DFT results

When CoAg4Cu3 (Pm) is calculated with PBEsol, the E_f is 0.20 eV per atom.